DFT results

We ran TASK on Ca$_2$CoO$_3$ (P$\bar{3}$m1, no. 164) and found that its maximum atom-resolved spin moment is 2.682 μ_B.